Calculated properties

Q: What does r2SCAN+rVV10 give for LiIr2Te4 (space group P-3m1)?
A: The calculated band gap is 0.00 eV.